DFT results

TiVTc2 (Fm-3m, cubic) was studied in r²SCAN, where its energy of formation equals -0.50 eV/atom.